According to PBEsol, FeSi-type RhGe (remark: doubtful) has an electron-phonon coupling parameter of 0.140 and a mean free path l<sub>e</sub> of conduction electrons at 300 K of 12.17 nm. According to HISS+SOC, Ru<sub>2</sub>RhAl<sub>3</sub> [Cmmm] has a mean density of states in a window of roughly ±0.2 eV centred on E<sub>F</sub> of 0.248 states/eV per atom. According to HSE06, SrTiF<sub>5</sub> [C2/c] (under 1.5 GPa pressure) (remark: without LO-TO splitting) has a maximum zone-center phonon frequency (no LO-TO splitting) of 589 cm⁻¹. At the PET-MAD-S 1.6 (machine-learned potential) level, TaZn5 [P-62m] shows an average volume per atom of 15 Å³ per atom. According to PBEsol, V2PdSi2 [Immm] has a lowest Γ-point phonon frequency excluding acoustic modes (imaginary reported as negative) of 118.6 cm⁻¹. According to PBEsol, Ga<sub>4</sub>Al<sub>2</sub>N<sub>3</sub>P<sub>3</sub> [P3m1] has a lowest Γ-point phonon frequency excluding acoustic modes (imaginary reported as negative) of 53.60 cm⁻¹. According to evGW0@r2SCAN, RbMg<sub>4</sub>Sb<sub>3</sub> [R-3m] has a computed smallest direct gap of 1.831 eV. According to HSE06, Mg6InSn [P4/mmm] (remark: without LO-TO splitting) has a maximum zone-center phonon frequency (no LO-TO splitting) of 239 cm⁻¹. At the MACE-MPA-0 (machine-learned potential) level, ordered Cd<sub>0.5</sub>Zn<sub>0.5</sub>O [I-42d] shows a formation energy per atom of -1.3 eV/atom. According to HSE06, CdZrZn<sub>2</sub> [P4/mmm] has a formation energy per atom of -0.2 eV/atom. At the PET-OMat-S (machine-learned potential) level, In<sub>4</sub>Ni<sub>4</sub>Bi<sub>3</sub>Sb [P-43m] shows a formation energy per atom of -0.1 eV/atom. According to r2SCAN+D3(BJ), TaWSe<sub>3</sub>Te [P3m1] (remark: without LO-TO splitting) has a maximum zone-center phonon frequency (no LO-TO splitting) of 294 cm⁻¹.